| compound | space group | case | functional | lowest Γ-point phonon frequency excluding acoustic modes (imaginary reported as negative) [1/cm] |
|---|---|---|---|---|
| Hg$_3$ZnTe$_4$ | Amm2 | - | DFT (PBEsol) | 16.46 |
| Y2ScInN4 | P4/mmm | -0.5% biaxial strain in the (001) plane | PET-MAD-S 1.6 (machine-learned potential) | -101.7 |